First-principles data

BL GeTe by r2SCAN+rVV10 → interlayer separation energy 0.318 J/m2, interfacial shear stiffness 71.8 GPa/nm, vertical separation Δz from the lower layer's top atom to the upper layer's bottom atom 2.427 Å